Relaxed structures from a DFT study of an O vacancy near the interface of HfO2/SiO2 on Si(001) (model 2)

They can include metastable forms and reference structures, such as a clean host or a free molecule. Learned potentials proposed many of the starting structures, and made any amorphous part.

A periodic cell (H4Hf33O129Si122, charge +1, net moment 1 μB), relaxed in r2SCAN:
288
Lattice="10.8885 0 0 0 10.8885 0 -0.2638 -0.329 39.0348" pbc="T T T"
O 7.934 7.964 0.258
O 2.715 8.108 0.316
O 2.672 2.546 0.406
Si 7.33 1.621 0.648
Si 1.634 6.924 0.627
Si 8.997 9.167 0.574
Si 8.954 3.44 0.725
Si 6.814 6.859 0.705
Si 1.556 1.422 0.803
Si 3.736 3.716 0.786
Si 3.834 9.218 0.766
Si 10.758 8.037 1.783
Si 5.453 2.533 1.883
Si 8.017 5.229 1.945
Si 10.751 2.559 1.996
Si 2.612 5.323 2.079
Si 5.351 8.04 2.105
Si 2.668 10.735 2.102
Si 8.083 10.767 2.069
Si 9.447 6.641 3.225
Si 4.088 1.222 3.344
Si 1.204 9.347 3.299
Si 9.504 1.161 3.413
Si 6.681 3.92 3.353
Si 1.201 3.962 3.361
Si 4.007 6.637 3.421
Si 6.691 9.437 3.414
Si 2.652 2.59 4.667
Si 8.083 2.56 4.698
Si 10.755 5.328 4.711
Si 2.591 8.015 4.697
Si 8.102 8.008 4.661
Si 5.353 5.262 4.757
Si 10.827 10.691 4.761
Si 5.346 10.765 4.793
Si 1.314 1.206 6.045
Si 6.734 6.654 6.044
Si 6.734 1.23 6.096
Si 3.976 3.926 6.095
Si 9.42 3.937 6.061
Si 1.253 6.658 6.066
Si 9.436 9.349 6.082
Si 3.954 9.373 6.071
Si 10.818 2.568 7.395
Si 2.616 5.306 7.438
Si 8.071 5.299 7.431
Si 5.345 8.003 7.407
Si 10.799 8.002 7.45
Si 2.627 10.741 7.449
Si 8.077 10.732 7.438
Si 5.369 2.584 7.453
Si 4.01 1.205 8.777
Si 9.451 1.22 8.767
Si 1.263 3.933 8.777
Si 6.725 3.957 8.812
Si 9.432 6.644 8.791
Si 3.986 6.663 8.798
Si 1.264 9.373 8.802
Si 6.707 9.355 8.771
Si 2.656 2.582 10.114
Si 10.777 5.277 10.146
Si 8.07 8.003 10.148
Si 5.357 10.721 10.127
Si 10.756 10.712 10.141
Si 8.132 2.607 10.155
Si 5.35 5.311 10.17
Si 2.633 8.03 10.182
Si 1.263 1.208 11.394
Si 6.757 1.196 11.418
Si 4.008 3.922 11.508
Si 1.224 6.647 11.489
Si 6.726 6.661 11.531
Si 4.015 9.399 11.536
Si 9.396 9.359 11.538
Si 9.466 3.964 11.591
Si 2.584 -0.09 12.8
Si 0.018 2.54 12.841
Si 5.437 2.523 12.795
Si 2.6 5.295 12.821
Si 10.739 7.969 12.898
Si 5.418 8.062 12.904
Si 8.033 10.766 12.871
Si 8.046 5.318 12.964
Si 9.491 1.205 14.143
Si 3.965 1.279 14.123
Si 4.003 6.649 14.122
Si 1.257 9.39 14.128
Si 6.718 3.84 14.271
Si 1.371 3.87 14.257
Si 6.665 9.507 14.349
Si 9.344 6.714 14.393
Si 4.957 4.93 15.359
Si 10.536 4.945 15.414
Si 2.806 8.193 15.399
Si 3.39 3.147 15.467
Si 10.65 10.568 15.481
Si 8.367 2.677 15.568
Si 4.874 10.568 15.579
Si 8.28 8.487 15.729
O 9.415 3.876 15.927
O 3.872 9.319 15.931
O 9.528 9.497 16.043
H 0.409 0.319 16.658
O 0.456 5.337 16.746
O 2.081 7.479 16.659
H 5.262 5.282 16.774
O 5.051 0.436 17.015
O 8.03 1.896 16.951
O 3.797 2.745 17.029
O 7.553 8.336 17.199
Si 1.188 6.487 17.555
Si 4.647 1.714 17.949
O 0.01 7.364 18.214
Si 7.602 1.473 18.465
O 7.547 10.725 18.516
O 6.085 2.095 18.631
O 2.148 5.652 18.559
Si 7.583 9.115 18.636
O 3.892 7.473 19.097
O 3.583 1.511 19.177
O 8.919 8.65 19.422
O 4.215 9.996 19.426
O 8.663 2.044 19.546
O 6.346 8.525 19.529
Si 10.352 7.917 19.622
Si 3.089 6.213 19.733
Si 4.773 8.564 19.904
Si 3.648 0.345 20.268
O 4.207 5.192 20.25
O 0.601 8.782 20.301
O 10.484 3.828 20.558
O 9.966 6.608 20.568
Si 9.671 2.42 20.802
O 6.818 5.809 20.764
O 2.04 6.585 20.938
O 2.238 -0.123 20.96
O -0.136 1.169 20.981
Si 5.45 5.13 21.284
O 4.587 0.714 21.513
O 4.277 8.39 21.455
O 5.601 3.578 21.663
Hf 8.282 6.704 21.729
O 7.001 10.483 21.692
Hf 0.277 5.261 21.824
Hf 1.964 8.533 21.753
Si 1.022 0.557 21.92
O 8.799 2.468 22.177
O 9.138 8.643 22.206
Si 5.728 0.245 22.513
O 6.857 7.984 22.648
Si 7.747 9.383 22.639
O 0.671 10.035 22.693
O 9.239 5.448 22.836
O 5.116 5.78 22.793
O 1.688 1.59 22.919
O 0.045 3.719 23.043
O 0.587 7.385 22.993
O 2.071 5.052 23.135
O 6.144 1.514 23.445
Hf 5.449 3.533 23.605
Hf 4.949 7.732 23.625
O 2.944 8.227 23.555
O 5.449 10.012 23.687
Hf 9.164 3.354 23.913
Hf 10.368 8.893 24.044
O 8.228 10.107 24.008
Hf 1.671 3.207 24.104
O 3.725 2.777 24.272
O 7.243 4.004 24.261
Hf 1.977 6.586 24.483
O 8.959 7.755 25.001
Hf 6.744 0.376 25.201
O 8.312 1.87 25.245
O -0.078 2.433 25.194
O 3.849 6.534 25.156
O 6.18 7.498 25.283
O 0.659 5.256 25.354
O 0.129 10.282 25.407
O 0.67 7.854 25.644
O 5.253 4.324 25.826
O 9.134 4.492 25.919
O 5.885 1.911 26.148
O 2.102 3.376 26.114
Hf 9.98 6.361 26.14
Hf 9.848 0.845 26.252
Hf 3.95 2.652 26.381
Hf 7.212 3.579 26.378
O 5.761 9.999 26.413
Hf 7.486 8.552 26.491
O 8.259 10.472 26.505
Hf 5.202 6.237 26.716
Hf 0.272 3.737 26.997
O 3.339 0.852 27.13
Hf 1.245 9.449 27.132
O 3.11 8.683 27.256
O 6.881 5.22 27.5
O 8.962 7.56 27.512
O 9.757 2.345 27.644
O 0.066 0.049 27.876
O -0.129 5.579 27.875
O 6.218 7.745 27.854
Hf 4.543 10.039 28.092
O 3.84 6.056 28.191
O 7.298 2.783 28.289
O 3.901 3.339 28.27
O 1.153 2.69 28.47
O 0.773 8.087 28.521
Hf 2.844 1.685 29.095
O 6.472 10.043 29.058
O 2.396 10.256 29.106
Hf 2.75 7.529 29.181
O 4.659 0.798 29.333
Hf 9.923 7.156 29.317
Hf 10.46 1.406 29.388
Hf 6.629 1.251 29.519
Hf 7.191 4.485 29.504
O 8.623 0.673 29.588
O 4.399 8.55 29.639
O 8.872 5.481 29.739
Hf 4.136 4.638 29.929
Hf 6.359 8.075 29.924
O 5.913 5.983 29.959
O 8.485 8.38 30.137
O 5.698 3.149 30.213
O 1.383 1.215 30.476
O 2.677 5.883 30.454
O 2.991 3.115 30.694
O 10.424 2.951 30.855
O 10.487 10.372 30.859
O -0.179 6.498 31.032
O 1.946 8.156 31.009
Hf 1.587 10.097 30.99
Hf 8.48 10.281 31.257
O 7.828 3.852 31.376
O 7.059 1.11 31.46
Hf 9.673 4.76 31.574
O 6.667 9.265 31.668
Hf 1.343 2.823 31.798
O 4.934 4.692 32.091
Hf 1.577 6.531 32.242
Hf 6.13 2.838 32.284
O 2.933 10.523 32.306
O 0.804 4.61 32.45
O 5.356 7.414 32.507
O 4.672 1.563 32.75
Si 4.77 5.978 33.099
Si 6.039 8.787 33.101
O 8.808 10.319 33.224
O 1.131 1.562 33.266
O 3.206 6.211 33.345
Si 3.991 0.246 33.364
O 9.055 5.273 33.352
O 0.564 7.531 33.603
O 5.042 9.914 33.7
O 6.505 3.276 34.165
O 7.242 8.501 34.159
O 5.701 5.766 34.399
Si 8.476 9.513 34.588
O 3.16 0.723 34.706
Si 1.703 1.458 34.783
Si 9.312 5.024 34.917
O 10.304 3.739 35.109
Si -0.005 7.592 35.099
Si 6.413 4.524 35.164
O 9.822 8.823 35.195
O 10.038 6.297 35.575
O 7.905 4.849 35.702
O 0.763 0.546 35.789
Si 0.885 3.451 35.774
O 7.873 10.391 35.835
O 1.687 4.843 35.901
O 1.3 7.531 36.113
O 5.452 4.315 36.455
Si 1.917 6.182 36.784
O 3.537 6.245 37.009
O 9.444 1.074 37.213
Si 0.157 1.171 37.161
O 0.565 2.748 37.234
Si 8.292 -0.049 37.319
Si 4.667 5.199 37.541
O 7.048 0.625 38.156
O 1.123 5.929 38.201
O 8.929 9.601 38.184
H 9.06 3.531 38.388
O 5.753 6.023 38.423
O 0.766 0.407 38.458
O 3.925 4.092 38.45
H 4.195 9.487 38.595

A periodic cell (H4Hf33O129Si122), relaxed in r2SCAN:
288
Lattice="10.8885 0 0 0 10.8885 0 -0.2638 -0.329 39.0348" pbc="T T T"
O 2.738 2.672 0.22
O 8.016 8.049 0.169
O 2.824 8.086 0.156
Si 1.751 6.896 0.5
Si 9.107 9.222 0.533
Si 1.632 1.528 0.602
Si 7.416 1.658 0.605
Si 9.022 3.484 0.661
Si 3.884 3.75 0.656
Si 6.882 6.982 0.688
Si 3.907 9.219 0.669
Si 10.864 8.036 1.661
Si 5.523 2.545 1.809
Si 10.842 2.595 1.887
Si 8.07 5.283 1.85
Si 2.709 10.791 1.915
Si 2.749 5.344 1.965
Si 8.172 10.802 2.014
Si 5.42 8.121 2.084
Si 9.524 6.674 3.137
Si 4.133 1.23 3.244
Si 1.286 9.385 3.178
Si 9.599 1.206 3.337
Si 1.302 3.995 3.256
Si 6.748 3.955 3.272
Si 4.088 6.67 3.359
Si 6.768 9.503 3.384
Si 2.717 2.608 4.574
Si 8.157 2.595 4.611
Si 10.835 5.349 4.609
Si 8.175 8.037 4.582
Si 2.655 8.051 4.603
Si 5.422 5.285 4.686
Si 0.016 10.708 4.667
Si 5.392 10.807 4.726
Si 1.382 1.224 5.969
Si 6.792 1.271 6.023
Si 4.037 3.943 6.021
Si 9.494 3.966 5.983
Si 1.314 6.691 5.984
Si 6.806 6.677 5.976
Si 4.013 9.394 6.006
Si 9.504 9.376 6.01
Si -0.013 2.58 7.316
Si 5.402 8.018 7.334
Si 5.425 2.607 7.388
Si 2.668 5.325 7.354
Si 8.136 5.316 7.359
Si -0.033 8.02 7.377
Si 2.684 10.757 7.381
Si 8.128 10.753 7.357
Si 4.064 1.22 8.719
Si 9.501 1.235 8.701
Si 1.316 3.947 8.709
Si 4.036 6.675 8.732
Si 9.486 6.662 8.731
Si 1.314 9.389 8.742
Si 6.758 9.372 8.706
Si 6.78 3.978 8.753
Si 2.699 2.591 10.052
Si 8.176 2.616 10.091
Si -0.066 5.283 10.082
Si 5.392 5.32 10.109
Si 2.679 8.038 10.118
Si 8.112 8.013 10.086
Si 5.402 10.726 10.068
Si 10.796 10.72 10.078
Si 1.301 1.214 11.345
Si 6.8 1.202 11.367
Si 1.266 6.651 11.434
Si 4.049 3.926 11.458
Si 9.508 3.97 11.537
Si 6.761 6.671 11.481
Si 4.055 9.403 11.488
Si 9.433 9.365 11.487
Si 2.615 -0.094 12.749
Si 5.47 2.519 12.744
Si 0.046 2.539 12.793
Si 2.633 5.294 12.771
Si 10.769 7.966 12.842
Si 8.064 10.765 12.824
Si 8.075 5.316 12.908
Si 5.444 8.057 12.864
Si 9.516 1.204 14.111
Si 3.996 1.275 14.084
Si 4.024 6.643 14.095
Si 1.284 9.379 14.086
Si 6.75 3.833 14.229
Si 1.393 3.874 14.216
Si 9.366 6.712 14.348
Si 6.689 9.508 14.314
Si 4.981 4.911 15.317
Si 3.405 3.134 15.428
Si 10.554 4.945 15.368
Si 2.818 8.182 15.373
Si 10.671 10.554 15.435
Si 8.391 2.672 15.542
Si 4.89 10.559 15.54
Si 8.296 8.483 15.696
O 9.443 3.871 15.905
O 3.89 9.307 15.9
O 9.548 9.49 16.021
H 0.436 0.301 16.613
H 5.287 5.259 16.735
O 0.46 5.36 16.708
O 2.091 7.497 16.664
O 8.047 1.907 16.947
O 5.049 0.407 17
O 3.785 2.719 17.004
O 7.567 8.331 17.179
Si 1.187 6.495 17.535
Si 4.634 1.687 17.919
O 0.006 7.353 18.228
Si 7.591 1.46 18.442
O 7.552 10.709 18.51
O 6.071 2.072 18.612
O 2.116 5.641 18.56
Si 7.563 9.097 18.618
O 3.885 7.416 19.127
O 3.575 1.482 19.163
O 8.873 8.599 19.444
O 4.134 9.95 19.435
O 6.31 8.528 19.516
O 8.622 2.021 19.567
Si 10.32 7.883 19.629
Si 3.047 6.175 19.75
Si 4.739 8.538 19.915
Si 3.601 0.324 20.262
O 4.136 5.137 20.301
O 0.546 8.761 20.338
O 10.434 3.781 20.616
O 9.929 6.577 20.584
Si 9.608 2.376 20.838
O 6.736 5.767 20.825
O 2.188 -0.117 20.979
O 10.686 1.127 21.035
O 1.996 6.56 20.955
Si 5.367 5.089 21.348
O 4.542 0.674 21.517
O 4.239 8.372 21.473
O 5.512 3.539 21.744
Hf 8.225 6.69 21.722
Hf 1.926 8.499 21.763
O 6.942 10.445 21.754
Hf 0.208 5.223 21.865
Si 0.977 0.533 21.961
O 8.727 2.425 22.213
O 9.077 8.633 22.263
Si 5.65 0.198 22.549
O 6.794 7.938 22.685
Si 7.673 9.341 22.704
O 0.649 10.003 22.736
O 9.152 5.432 22.844
O 5.025 5.751 22.849
O 1.608 1.581 22.972
O 0.534 7.345 23.012
O -0.058 3.705 23.121
O 1.999 4.997 23.16
O 6.048 1.468 23.489
O 2.888 8.17 23.571
Hf 5.355 3.473 23.679
Hf 4.887 7.698 23.665
O 5.35 9.969 23.723
Hf 9.062 3.294 23.961
Hf 10.335 8.844 24.071
O 8.093 10.039 24.104
Hf 1.564 3.182 24.184
O 7.148 3.968 24.323
O 3.62 2.771 24.381
Hf 1.92 6.538 24.505
O 8.914 7.7 25.003
O 3.765 6.513 25.235
Hf 6.64 0.344 25.264
O 8.218 1.825 25.315
O 10.71 2.381 25.261
O 6.094 7.478 25.336
O 0.608 5.182 25.369
O 0.034 10.226 25.465
O 0.621 7.797 25.658
O 5.153 4.334 25.923
O 9.049 4.441 25.967
O 5.761 1.925 26.121
Hf 9.929 6.296 26.132
O 1.992 3.302 26.22
Hf 9.763 0.795 26.334
Hf 7.114 3.554 26.434
Hf 3.866 2.693 26.488
Hf 7.446 8.513 26.49
O 5.665 10.004 26.499
O 8.174 10.435 26.583
Hf 5.098 6.253 26.818
Hf 0.168 3.667 27.085
Hf 1.177 9.388 27.191
O 3.289 0.916 27.321
O 3.07 8.715 27.29
O 8.91 7.499 27.493
O 6.791 5.194 27.561
O 9.674 2.275 27.75
O 0.038 0.013 27.924
O -0.183 5.53 27.877
O 6.218 7.73 27.904
Hf 4.458 10.082 28.198
O 7.108 2.721 28.34
O 3.762 6.145 28.329
O 3.826 3.441 28.412
O 0.699 7.988 28.522
O 1.048 2.703 28.625
O 6.4 10.075 29.15
O 2.296 9.989 29.245
Hf 2.831 1.827 29.262
Hf 9.868 7.096 29.29
Hf 2.67 7.658 29.311
O 4.564 0.806 29.491
Hf 10.469 1.299 29.51
Hf 7.085 4.429 29.531
O 8.841 5.352 29.647
O 8.563 0.7 29.738
Hf 6.552 1.223 29.701
O 4.396 8.555 29.713
Hf 6.332 8.061 29.95
Hf 4.061 4.676 30.117
O 5.865 5.96 30.051
O 8.484 8.367 30.098
O 5.585 3.15 30.391
O 1.445 1.174 30.56
O 2.608 5.948 30.6
O 10.488 10.345 30.803
O 2.871 3.16 30.932
O 10.659 6.452 31.003
O 10.415 2.633 31.177
O 1.792 8.159 31.182
Hf 1.628 10.137 31.234
O 7.843 3.653 31.272
Hf 8.528 10.214 31.294
Hf 9.689 4.574 31.369
O 6.941 1.065 31.644
O 6.762 9.156 31.706
O 3.405 10.522 32.032
Hf 1.318 2.594 32.186
O 4.852 4.734 32.232
Hf 1.467 6.43 32.234
O 0.772 4.53 32.286
Hf 6.137 2.868 32.44
O 5.26 7.447 32.514
O 8.881 5.405 32.906
O 1.056 0.571 33
Si 6.113 8.705 33.129
O 4.72 1.641 33.204
Si 4.656 6.056 33.181
O 8.919 10.128 33.274
Si 4.155 0.135 33.373
O 3.079 6.312 33.402
O 5.283 9.917 33.767
O 1.113 9.023 33.995
O 6.825 3.647 34.131
O -0.139 6.629 34.092
O 7.296 8.339 34.182
Si 1.467 -0.254 34.344
Si 9.489 5.45 34.375
O 5.596 5.944 34.478
O 3.041 0.014 34.587
Si 8.481 9.379 34.646
O 10.258 4.132 34.847
Si 0.919 3.498 35.01
Si 0.295 7.967 34.97
Si 6.703 4.93 35.105
O 8.179 5.648 35.337
O 9.745 8.591 35.349
O 1.724 4.813 35.623
O 0.607 0.024 35.663
O 7.893 10.317 35.835
O 1.324 7.424 36.088
O 0.768 2.549 36.365
O 5.992 4.589 36.524
Si 2.011 6.017 36.64
Si 0.231 1.114 36.81
O 3.637 6.1 36.808
O 9.512 1.125 36.988
Si 8.384 -0.001 37.27
Si 4.87 5.263 37.481
O 7.153 0.688 38.092
O 1.277 5.807 38.091
O 0.875 0.601 38.203
O 9.079 9.707 38.163
H 9.134 3.533 38.307
O 4.222 4.048 38.319
O 5.69 6.265 38.445
H 4.312 9.466 38.508

A periodic cell (H4Hf33O129Si122), relaxed in r2SCAN:
288
Lattice="10.8885 0 0 0 10.8885 0 -0.2638 -0.329 39.0348" pbc="T T T"
O 7.933 7.958 0.242
O 2.714 8.098 0.307
O 2.666 2.541 0.39
Si 1.63 6.919 0.646
Si 8.996 9.159 0.588
Si 7.324 1.614 0.666
Si 8.946 3.429 0.745
Si 6.816 6.856 0.717
Si 1.552 1.421 0.815
Si 3.732 3.707 0.794
Si 3.829 9.209 0.781
Si 10.754 8.031 1.779
Si 5.445 2.53 1.879
Si 8.011 5.225 1.948
Si 10.75 2.55 2.001
Si 2.611 5.313 2.077
Si 5.351 8.031 2.106
Si 2.661 10.731 2.102
Si 8.079 10.756 2.068
Si 9.444 6.636 3.233
Si 1.2 9.339 3.305
Si 4.083 1.217 3.35
Si 9.502 1.15 3.418
Si 6.676 3.912 3.357
Si 1.197 3.956 3.37
Si 4.006 6.627 3.426
Si 6.685 9.432 3.424
Si 2.648 2.585 4.663
Si 8.08 2.55 4.691
Si 10.752 5.321 4.71
Si 2.589 8.005 4.69
Si 8.098 8.004 4.657
Si 5.349 5.254 4.756
Si 10.825 10.683 4.76
Si 5.339 10.758 4.79
Si 1.313 1.199 6.046
Si 6.733 6.647 6.045
Si 6.73 1.223 6.096
Si 3.972 3.918 6.098
Si 9.416 3.929 6.061
Si 1.252 6.652 6.068
Si 9.432 9.341 6.085
Si 3.949 9.364 6.073
Si 5.367 2.576 7.446
Si 10.815 2.56 7.387
Si 2.612 5.299 7.432
Si 8.068 5.291 7.425
Si 5.342 7.995 7.399
Si 10.798 7.995 7.443
Si 2.624 10.733 7.444
Si 8.072 10.725 7.432
Si 4.008 1.197 8.775
Si 9.448 1.211 8.765
Si 1.261 3.924 8.774
Si 6.721 3.95 8.811
Si 9.431 6.636 8.786
Si 3.983 6.655 8.796
Si 6.703 9.347 8.768
Si 1.259 9.366 8.801
Si 2.654 2.573 10.104
Si 8.129 2.601 10.145
Si 10.774 5.269 10.137
Si 8.069 7.994 10.136
Si 5.354 10.711 10.119
Si 10.751 10.703 10.134
Si 5.345 5.302 10.163
Si 2.631 8.024 10.174
Si 1.261 1.198 11.39
Si 6.756 1.187 11.412
Si 4.005 3.911 11.505
Si 1.222 6.637 11.482
Si 6.726 6.653 11.523
Si 9.393 9.348 11.533
Si 4.013 9.391 11.533
Si 9.465 3.955 11.585
Si 2.581 -0.1 12.79
Si 0.016 2.533 12.83
Si 5.434 2.511 12.783
Si 2.597 5.286 12.812
Si 10.737 7.959 12.887
Si 5.419 8.052 12.891
Si 8.031 10.756 12.859
Si 8.043 5.308 12.952
Si 9.489 1.196 14.135
Si 3.962 1.27 14.118
Si 4.004 6.642 14.112
Si 1.255 9.377 14.125
Si 6.715 3.829 14.262
Si 1.362 3.866 14.254
Si 6.663 9.499 14.343
Si 9.341 6.704 14.386
Si 4.951 4.917 15.345
Si 10.528 4.937 15.405
Si 2.811 8.185 15.383
Si 3.381 3.138 15.451
Si 10.644 10.556 15.468
Si 8.366 2.67 15.551
Si 4.873 10.559 15.564
Si 8.278 8.477 15.712
O 9.411 3.867 15.932
O 3.871 9.311 15.934
O 9.522 9.489 16.048
H 0.403 0.306 16.648
O 2.099 7.462 16.656
O 0.436 5.335 16.751
H 5.251 5.265 16.764
O 8.032 1.89 16.946
O 5.054 0.42 17.014
O 3.791 2.736 17.023
O 7.556 8.324 17.197
Si 1.187 6.484 17.537
Si 4.646 1.705 17.929
O 0.023 7.381 18.203
Si 7.599 1.466 18.449
O 7.554 10.718 18.524
O 6.082 2.084 18.628
O 2.129 5.647 18.565
Si 7.583 9.107 18.623
O 3.895 7.46 19.103
O 3.586 1.503 19.17
O 8.91 8.632 19.433
O 4.208 9.981 19.431
O 8.655 2.04 19.545
O 6.349 8.521 19.531
Si 10.356 7.918 19.607
Si 3.08 6.204 19.727
Si 4.777 8.553 19.902
Si 3.65 0.342 20.259
O 4.189 5.178 20.257
O 0.594 8.785 20.308
O 10.487 3.816 20.563
O 9.978 6.603 20.552
Si 9.666 2.408 20.792
O 6.803 5.809 20.752
O 2.038 6.584 20.941
O 2.241 -0.125 20.962
O -0.141 1.158 20.974
Si 5.441 5.123 21.277
O 4.586 0.709 21.511
O 4.283 8.379 21.458
O 5.603 3.573 21.661
Hf 8.279 6.713 21.691
Hf 1.965 8.531 21.745
O 7.004 10.485 21.696
Hf 0.271 5.262 21.81
Si 1.02 0.553 21.914
O 8.805 2.457 22.177
O 9.139 8.644 22.211
Si 5.727 0.244 22.51
O 6.857 7.981 22.64
Si 7.745 9.38 22.641
O 0.674 10.036 22.697
O 9.22 5.454 22.806
O 5.113 5.771 22.791
O 1.676 1.598 22.91
O 0.585 7.384 22.993
O 0.035 3.741 23.057
O 2.072 5.05 23.133
O 6.139 1.513 23.445
Hf 5.443 3.537 23.6
Hf 4.947 7.728 23.615
O 2.943 8.226 23.553
O 5.447 10.011 23.685
Hf 9.155 3.35 23.907
Hf 10.369 8.888 24.04
O 8.219 10.1 24.014
Hf 1.664 3.209 24.101
O 3.721 2.777 24.27
O 7.238 4.002 24.26
Hf 1.976 6.583 24.477
O 8.96 7.754 25.003
Hf 6.738 0.374 25.198
O 8.307 1.868 25.244
O -0.084 2.43 25.191
O 3.849 6.531 25.151
O 6.179 7.498 25.278
O 0.663 5.256 25.359
O 0.124 10.279 25.407
O 0.67 7.852 25.643
O 5.25 4.323 25.826
O 9.133 4.493 25.915
O 5.881 1.909 26.15
O 2.097 3.369 26.112
Hf 9.981 6.361 26.141
Hf 9.844 0.843 26.251
Hf 3.947 2.651 26.379
Hf 7.209 3.577 26.376
O 5.756 9.997 26.41
Hf 7.486 8.551 26.486
O 8.254 10.472 26.508
Hf 5.201 6.239 26.713
Hf 0.268 3.734 26.996
O 3.336 0.851 27.128
Hf 1.243 9.448 27.129
O 3.108 8.683 27.253
O 6.881 5.219 27.496
O 8.961 7.56 27.511
O 9.754 2.343 27.643
O 0.065 0.048 27.875
O -0.133 5.575 27.876
O 6.219 7.745 27.852
Hf 4.541 10.038 28.091
O 3.838 6.058 28.186
O 7.297 2.782 28.285
O 3.897 3.34 28.267
O 1.15 2.689 28.47
O 0.769 8.085 28.518
Hf 2.842 1.686 29.094
O 6.467 10.043 29.055
O 2.394 10.254 29.105
Hf 2.747 7.529 29.179
O 4.657 0.799 29.33
Hf 9.918 7.158 29.319
Hf 10.458 1.404 29.389
Hf 6.629 1.25 29.518
Hf 7.189 4.484 29.502
O 8.621 0.672 29.585
O 4.397 8.548 29.636
O 8.868 5.484 29.738
Hf 4.133 4.638 29.928
Hf 6.358 8.076 29.927
O 5.911 5.982 29.954
O 8.483 8.381 30.138
O 5.696 3.148 30.207
O 2.674 5.883 30.447
O 1.383 1.214 30.474
O 2.99 3.115 30.693
O 10.421 2.945 30.858
O 10.485 10.377 30.859
O -0.179 6.498 31.029
O 1.943 8.156 31.005
Hf 1.586 10.097 30.991
Hf 8.478 10.288 31.268
O 7.827 3.849 31.37
O 7.064 1.112 31.458
Hf 9.673 4.76 31.573
O 6.665 9.274 31.663
Hf 1.342 2.82 31.801
O 4.934 4.693 32.083
Hf 1.575 6.532 32.246
Hf 6.128 2.841 32.285
O 2.935 10.52 32.302
O 0.805 4.61 32.442
O 5.367 7.414 32.488
O 4.676 1.556 32.734
Si 4.777 5.981 33.09
Si 6.043 8.787 33.097
O 8.8 10.324 33.23
O 1.14 1.561 33.266
O 9.052 5.274 33.343
O 3.214 6.22 33.331
Si 3.993 0.245 33.362
O 0.566 7.527 33.604
O 5.041 9.91 33.694
O 7.247 8.497 34.149
O 6.492 3.28 34.16
O 5.711 5.771 34.384
Si 8.473 9.515 34.6
O 3.169 0.731 34.699
Si 1.709 1.464 34.791
Si 9.31 5.023 34.913
O 10.309 3.744 35.088
Si -0.003 7.592 35.105
Si 6.405 4.527 35.169
O 9.829 8.828 35.184
O 10.027 6.303 35.565
O 7.903 4.841 35.691
O 0.777 0.547 35.791
Si 0.883 3.457 35.777
O 7.862 10.375 35.845
O 1.677 4.852 35.9
O 1.299 7.528 36.113
O 5.439 4.323 36.447
Si 1.916 6.182 36.804
O 3.536 6.241 37.006
O 9.443 1.061 37.181
Si 0.155 1.166 37.166
O 0.552 2.749 37.224
Si 8.289 -0.057 37.335
Si 4.662 5.195 37.557
O 7.051 0.628 38.159
O 1.116 5.927 38.207
O 8.935 9.596 38.188
H 9.045 3.509 38.401
O 3.915 4.082 38.445
O 5.756 6.014 38.425
O 0.76 0.408 38.459
H 4.19 9.479 38.609
